{"formula": "Y3UBi4", "sg": "Pm-3m", "xc": "PET-OMat-S (machine-learned potential)", "vt (polycrystal) [km s⁻¹]": 1.723, "elastic-constant Debye temperature TD [K]": 180.1}
{"formula": "GaAl₃Sr₆As₈", "sg": "P1, triclinic", "xc": "PET-OMAD-S+D3(BJ) (machine-learned potential)", "vt (polycrystal) [km s⁻¹]": 2.523, "elastic-constant Debye temperature TD [K]": 284.6}
{"formula": "Bi₃Cs₃S₃Te₂Se", "sg": "Cm, monoclinic", "xc": "MACE-MPA-0 (machine-learned potential)", "vt (polycrystal) [km s⁻¹]": 1.599, "elastic-constant Debye temperature TD [K]": 161.3}
{"formula": "LuScTaNbO8", "sg": "P2", "xc": "SevenNet-0 (machine-learned potential)", "vt (polycrystal) [km s⁻¹]": 2.846, "elastic-constant Debye temperature TD [K]": 410.9}
{"formula": "Mg3Mn2SnBr18", "sg": "P-1", "xc": "MACE-MPA-0 (machine-learned potential)", "vt (polycrystal) [km s⁻¹]": 1.647, "elastic-constant Debye temperature TD [K]": 177.5}
{"formula": "Pt₃PdNb₄Ge₄", "sg": "Pm, monoclinic", "xc": "DFT (r2SCAN)", "vt (polycrystal) [km s⁻¹]": 2.343, "elastic-constant Debye temperature TD [K]": 311.6}
{"formula": "HfTiPt3Ni3", "sg": "Fmmm", "xc": "MACE-MPA-0 (machine-learned potential)", "vt (polycrystal) [km s⁻¹]": 2.714, "elastic-constant Debye temperature TD [K]": 372.6}
{"formula": "Ir₃Cr", "sg": "P6₃/mmc, hexagonal", "xc": "DFT (r2SCAN)", "vt (polycrystal) [km s⁻¹]": 3.028, "elastic-constant Debye temperature TD [K]": 419.1}
{"formula": "AlCa₂Si", "sg": "Amm2, orthorhombic", "xc": "DFT-PBEsol", "vt (polycrystal) [km s⁻¹]": 3.889, "elastic-constant Debye temperature TD [K]": 436.2}
{"formula": "MoCoRhCu", "sg": "I-4m2", "xc": "hybrid DFT (HSE06)", "vt (polycrystal) [km s⁻¹]": 3.118, "elastic-constant Debye temperature TD [K]": 447.6}
{"formula": "GaIn₂Al₂Pt", "sg": "P4̄m2, tetragonal", "xc": "DFT (r2SCAN)", "vt (polycrystal) [km s⁻¹]": 1.952, "elastic-constant Debye temperature TD [K]": 239.0}
{"formula": "BiZr₄Y₄Sb₃", "sg": "Amm2, orthorhombic", "xc": "PET-OMat-S (machine-learned potential)", "vt (polycrystal) [km s⁻¹]": 2.368, "elastic-constant Debye temperature TD [K]": 266.3}